HISS run on HfAu2 (P6/mmm) finished: calculated band gap = 0.0 eV